Computed values

Q: What does MS2 give for Sb4SiSe7S [R3m]?
A: The hole effective mass (harmonic mean over directions) is 0.551 m_0, the median ħω of optical transitions is 3.369 eV and the mixing enthalpy with respect to F-43m Sb4SiSe8 and F-43m Sb4SiS8 is -5.636 meV per atom.

Q: What does PBEsol give for Ba4Bi2S [I4/mmm]?
A: The hole effective mass (harmonic mean over directions) is 0.390 m_0.

Task: estimate the r²SCAN result for Cd2HfSnO6 [P21/c].
Answer: hole effective mass (harmonic mean over directions) 2.606 m_0 and mixing enthalpy with respect to Pnma CdSnO3 and Pnma CdHfO3 -4.286 meV per atom

Q: What does r²SCAN give for Sn2Se3 [Pnma]?
A: The hole effective mass (harmonic mean over directions) is 0.616 m_0.

Q: What does HSE12 give for Mg3Te2Se [Immm]?
A: The hole effective mass (harmonic mean over directions) is 0.460 m_0, the GH is 36.61 GPa, the modulus of elasticity (Hill average) is 89.95 GPa, the mixing enthalpy with respect to Fm-3m MgSe and Fm-3m MgTe is 23.88 meV per atom, the Poisson's ratio (Voigt–Reuss–Hill average) is 0.229 and the polycrystalline longitudinal sound velocity is 4.720 km s⁻¹.

Task: estimate the TPSS result for CaMg2AsP [Cmmm] (remark: doubtful).
Answer: hole effective mass (harmonic mean over directions) 0.420 m_0

Task: estimate the MS1 result for Pb4Cd2S3Se3 [C2/m].
Answer: hole effective mass (harmonic mean over directions) 0.246 m_0

Task: estimate the MS-PBEl result for Fe4Sb4SeS3 [P1] (remark: doubtful).
Answer: hole effective mass (harmonic mean over directions) 0.982 m_0